First-principles data

Al5 Co1 Ir4 (No. 123) | DFT-r2SCAN | unit-cell parameter a: 2.970 angstrom | unit-cell parameter c: 14.78 angstrom | mass density: 12.27 g/cm^3 | average nearest-neighbor distance: 2.550 angstrom | shortest Ir–neighbor distance in the first coordination shell: 2.573 angstrom | longest Ir bond length in the first coordination shell: 3.016 angstrom
Ge6 Se5 Te1 (No. 12), uniaxial strain ε = -1.5% along [100] | DFT-PBEsol | strain energy: 1.326 meV per atom | applied uniaxial stress (σ > 0 for tension): -1.187 GPa
LiZr3O6 (Cm) | DFT (LDA) | near-Fermi-level density of states (DOS, window half-width ≈ 0.2 eV): 0.423 states/eV per atom
Mo1 Nb1 Te8 W2 (No. 156) | rVV10 | elastic tensor component C<sub>33</sub>: 48.74 GPa | elastic tensor component C<sub>44</sub>: 15.66 GPa | ν<sub>VRH</sub>: 0.239
ordered In<sub>0.5</sub>Al<sub>0.5</sub>P<sub>0.5</sub>As<sub>0.5</sub> (No. 156), uniaxial strain ε = -3% along [1-100] | DFT-r2SCAN | volume per atom: 23.8 Å³/atom
As1 Bi1 Pb1 Se5 (No. 2) | HISS (remark: doubtful) | directionally averaged hole effective mass (harmonic mean): 0.698 m0
BiNS2F6 (Cmmm), +2.25% shear strain between [100] and [010] | GW (G0W0 from HSE06) | calculated band-gap energy: 5.63 eV
Cr2 Ge2 Th1 (No. 139), at a pressure of 5 GPa | DFT-PBEsol | near-Fermi-level density of states (DOS, window half-width ≈ 0.2 eV): 0.757 states/eV per atom | maximum site-projected spin moment: 2.158 μ_B
Ag2 Ga2 Sc1 Sr1 (No. 164), +2.25% strain along [0001], no Poisson relaxation | DFT-r2SCAN | near-Fermi-level density of states (DOS, window half-width ≈ 0.2 eV): 0.489 states/eV per atom | strain energy: 3.197 meV per atom | applied uniaxial stress (σ > 0 for tension): 1.987 GPa
Te3 W1 (No. 63) | r2SCAN+rVV10 | B<sub>0</sub>: 47 GPa
La1 O1 Sc1 (No. 129), in the unit cell of LaAlO | MACE-MPA-0 (machine-learned potential) | B<sub>0</sub>: 43 GPa
Bi1 Sc5 Se4 (No. 71) | optB88-vdW (remark: doubtful: it includes the strain energy of another functional's geometry) | ΔH<sub>f</sub>: -1.48 eV atom⁻¹